Simulation summary

Calculations on SiH3SiH2SiH2 on a ScSi(010) surface terminated by both Sc and Si atoms (indexed with c < a < b) with rev-vdW-DF2 (remark: the program warned about an electronic state) yield a shortest Si–Sc bond length between adsorbate and surface of 2.77 angstrom, a shortest H–Sc bond length between adsorbate and surface of 1.97 angstrom, a maximum Si-H bond length within the adsorbate of 1.71 angstrom and an intramolecular Si–Si bond length of the adsorbed species of 2.36 angstrom. With r²SCAN, we obtain for an In atom (bonded to 4 O; to 5 O without the defect; 3.31 Å from the defect) at interstitial H (charge -1; as H on metal; nearest metals Ga at 1.7 Å, In at 2.0 Å, In at 2.7 Å, Ga at 3.1 Å and Ga at 3.1 Å) in non-crystalline InGaZnO4 formed by cooling at 270 kelvin per picosecond (remark: not checked against measurements; a learned potential made the glass; usually not the lowest form at this charge; without the cell's charged background, about 0.2 eV higher per unit of positive charge; with the core hole its sign may differ) an In 1s binding energy shift without final-state effects, relative to the In average in the defect-free film of 0.44 eV and an initial-state In 1s core-level shift (CLS) from the same atom's binding energy in the pristine structure of -0.06 eV. Calculations on the removal of one surface atom as AlCl3(g) on surface obtained by adsorbing 14.4 HCl per nm² on bare a-Al2O3 (A = 1.11 nm² per surface cell) with RPBE//r²SCAN+rVV10 (remark: not checked against measurements; a rebuilt layer, which a real surface needn't reach; an upper bound; one patch of a glass that a learned potential made) yield an E_removal (easiest site found, any ligands from the surface) of 0.60 eV. With r²SCAN, we obtain for Ir [Fm-3m] (in tension along [211], other stresses relaxed) (remark: past the first instability in r2SCAN) a min. Ir-Ir distance at max. stress (neighbors defined at zero strain) of 2.66 angstrom and a d_max(Ir–Ir) at peak stress over the neighbour pairs of the undeformed lattice of 2.96 angstrom. With HSE06, we obtain for near-interfacial O_i defect in a SiO2/Si3N4 stack (within amorphous Si3N4, 0.5 Å off interface 1, attached to 2 Si in charge state q = +1, to 2 Si in charge state q = -2) (remark: one site in one model; the glass itself may hold the carrier; this method missed its lab check) an unrelaxed trap level (+1 → 0, initial-state geometry) above the valence band top of amorphous Si3N4 of 1.36 eV, a Franck-Condon shift in the final state of the +1 → 0 charge transition of 1.07 eV, an unrelaxed trap level (0 → +1, initial-state geometry) above the valence band top of amorphous Si3N4 of -0.29 eV, a Franck-Condon shift in the final state of the 0 → +1 charge transition of 0.58 eV and a 1D configuration coordinate offset ΔQ, charge states +1/0 of 1.8 amu^½ Å. Calculations on Ir_Ru in a-Ru50Ta50 (mean across local environments, one per site) with PBEsol on r²SCAN geometries (remark: the same calculation in r2SCAN missed its lab check; a learned potential made the glass; only 2 sites gave a value; sites were chosen for an easy hop of the host's atom) yield a vacancy-assisted diffusion activation energy measured from the Ru self-diffusion value (difference of migration barriers, less the binding to the vacancy) of 0.16 eV. Calculations on layered hexagonal (held flat) GaN with Sc on 41.7% of the cation sites (stress-free, one quasi-random Ga28Sc20N48 cell) with r²SCAN+rVV10 yield an a-axis lattice constant of 3.488 angstrom and a c-axis lattice constant of 4.515 angstrom. With r²SCAN, we obtain for aluminium nitride [P6_3mc, #186] (WZ structure, constant hydrostatic P = 8 GPa, tension ∥ [2-1-10], other σ_ij relaxed, σ and ε referenced to the hydrostatic state at P) a tensile Cauchy stress σ at a strain of 1% of 3.52 GPa, a tensile Cauchy stress σ at a strain of 2.5% of 8.41 GPa, a tensile Cauchy stress σ at a strain of 5% of 15.8 GPa, a tensile Cauchy stress σ at a strain of 7.5% of 22.0 GPa, a tensile Cauchy stress σ at a strain of 10% of 27.4 GPa and a tensile Cauchy stress σ at a strain of 12.5% of 31.5 GPa. With r²SCAN ΔSCF on r²SCAN+rVV10 geometries, we obtain for a surface Zr atom (bonded to 6 O; 1.3 Å below the adsorbate-free surface's top heavy atom) beside the adsorbed product of the step OH* + aniline → NHPh* + H2O on hydroxylated m-ZrO2(-111) at a bridging OH coverage of 4.5 nm⁻² (areal coverage of 0.75 per square nanometer) (remark: its lab check passed, but had no case like this; the product may have lower forms; less sure for a transition metal in a compound) a zirconium 3d5/2 core-electron binding energy shift (ΔCEBE) from the same level in the substrate of 0.37 eV, a Zr 3d5/2 core-level shift excluding final-state screening, relative to the same line of the substrate of 0.30 eV and a Zr 3d5/2 final-state shift vs. the substrate line of 0.07 eV. With r²SCAN-D4//ωB97X-D3(BJ), we obtain for the gas-phase ion-pair formation e⁻ + HfCl3(NSi2H6) → HfCl3⁻ + NSi2H6⁺ (rearranged) + e⁻ (remark: not checked against measurements) a reaction threshold energy from thermochemistry at 0 K of 9.72 eV. Calculations on the reaction V(SH)3(g) + e⁻ → V(SH)2⁻(g) + SH(g) with B2GP-PLYP-D3(BJ)//ωB97X-D3(BJ) (remark: not checked against measurements) yield a reaction threshold energy from thermochemistry at 0 K of 1.26 eV. With detailed balance with unit sticking on rev-vdW-DF2, we obtain for Al(N(CH3)2)Br2 adspecies on the Al-terminated (110) surface of Al3Ti (remark: this method missed its lab check on binding energies) a log10 k_des(200 °C) in s⁻¹ of -8.2, a log10 k_des(300 °C) in s⁻¹ of -3.6 and a log10 k_des(400 °C) in s⁻¹ of -0.4. With r²SCAN, we obtain for N occupying the oxygen site in amorphous 1:1:4 In-Ga-Zn oxide (remark: a learned potential made the glass; not checked against measurements, and a related check on crystals missed) a σ of ε(+1/-1) over sites of 0.16 eV and a SD over sites of the (+1/-1) CTL above the VBM of 0.15 eV. Calculations on cobalt disilicide [Fm-3m, #225] (fluorite-type structure, in uniaxial strain normal to (111), lateral lattice held) with RPBE yield a tensile Cauchy stress σ at a strain of 1.2% of 3.28 GPa, a tensile Cauchy stress σ at a strain of 3% of 7.67 GPa, a tensile Cauchy stress σ at a strain of 6% of 13.1 GPa, a tensile Cauchy stress σ at a strain of 9% of 15.6 GPa, a tensile Cauchy stress σ at a strain of 12% of 17.8 GPa and a tensile Cauchy stress σ at a strain of 15% of 21.3 GPa. Calculations on the gas-phase reaction SiH2Br2 → SiHBr2 + H with CCSD(T)//PBE0-D3(BJ) yield a reaction enthalpy for bond cleavage at 298 K of 377.3 kJ mol⁻¹. With r²SCAN+rVV10, we obtain for the P21/c monoclinic phase of Hf0.5Zr0.5O2 with Ge dopants occupying 6.25% of cation sites (film constrained in plane to the (111) net of the polar phase, biaxially strained by -1%, own lowest-energy orientation, alloy modeled by one Hf15Zr15Ge2O64 SQS) (remark: the monoclinic phase is strongly distorted) an average AIM (Bader) charge of Ge of 2.53 e, an average AIM (Bader) charge of Hf of 2.73 e, an average AIM (Bader) charge of Zr of 2.69 e and an average AIM (Bader) charge of O of -1.35 e.